Calculated properties

Calculations on Zn₂Pd₃Ti (space group P4/mmm, No. 123) with r2SCAN+D3(BJ)-ATM yield a mean density of states in a window of roughly ±0.2 eV centred on EF of 0.376 states/eV per atom, a near-EF spin polarization of 21.55 % and a maximum local spin moment of 0.665 Bohr magnetons. Calculations on Ga₂I₃(100) surface (space group P2₁/c, No. 14) (12.8 Å film) with PBEsol yield an ionization potential of 5.62 eV. With HSE06, we obtain for purple plague (AuAl2) (space group Fm-3m) (remark: doubtful) a mean density of states in a window of roughly ±0.4 eV centred on EF of 0.301 states/eV per atom. Calculations on the (010) surface of AgCoF4 (space group Cmmm) (14.5 Å film) with PBEsol+DMFT (remark: not the ground state) yield a max. long-lived d moment (PM state) of 2.837 Bohr magnetons and a maximum instantaneous local moment of a d shell of 2.866 Bohr magnetons.